First-principles data

r²SCAN predicts that W3Zr2Si4 in C2/m has an average nearest-neighbor distance around Zr (CN = 10) of 2.828 angstrom.